Computed values

- tetragonal TiRh₂Al [I4/mmm, no. 139], (100) surface, 8.2 Å thick film: DFT (r2SCAN) average nearest-neighbour interatomic distance 2.578 Å, film thickness (nucleus to nucleus) 6.493 Å, shortest interatomic distance 2.506 Å